Calculated properties

Crystal & Space group & Theory & Modulus of rigidity [GPa] & Young's modulus [GPa] & Poisson coefficient & Theoretical density [g/cm³] & Bulk modulus (K) [GPa] & Elastic anisotropy index Aᵁ & measured \\
\hline
Ca₅Au₂Ge & I4/mcm, tetragonal & r2SCAN & 19.7 & 50.9 & 0.29 & 4.99 & 40.2 & 0.75 & - \\
TiP₂O₆F₂ & P3̄, trigonal & r2SCAN+rVV10 & 27.7 & 63.9 & 0.16 & 2.89 & 28.4 & 3.7 & - \\
CuMnSbO₆ & P4₂nm, tetragonal & r2SCAN+U & 107 & 276 & 0.28 & 6.09 & 211 & 1.9 & - \\
CuCo₃S₈ & R3̄, rhombohedral & r2SCAN & 53.0 & 137 & 0.29 & 4.74 & 109 & 0.60 & - \\
Zr2MnCoIr2Al2 & P-4m2 & r2SCAN & 71.6 & 188 & 0.31 & 9.77 & 169 & 0.91 & - \\
Mg2Cu3Si & P63/mmc & r2SCAN & 72.3 & 178 & 0.23 & 5.29 & 110 & 0.10 & - \\
HfCrAl₄ & Pmma, orthorhombic & r2SCAN & 55.5 & 141 & 0.27 & 5.65 & 103 & 0.28 & - \\
Ni7Ge8 & P2/m & r2SCAN & 67.8 & 176 & 0.30 & 8.05 & 144 & 0.35 & - \\
Zr₄SiTe₂ & I4/mcm, tetragonal & r2SCAN & 50.2 & 126 & 0.26 & 6.86 & 85.3 & 0.16 & - \\
YScAg₄ & P4/mmm, tetragonal & r2SCAN & 36.7 & 96.9 & 0.32 & 7.87 & 89.5 & 1.5 & - \\
ScNiAlN & P4/nmm, tetragonal & r2SCAN & 60.4 & 160 & 0.33 & 4.69 & 152 & 0.68 & - \\
PbPdF₄ & I4/mcm, tetragonal & r2SCAN & 18.0 & 50.0 & 0.39 & 6.90 & 74.9 & 0.65 & density = 6.92 g/cm³ (KBrF4 type, X-ray) \\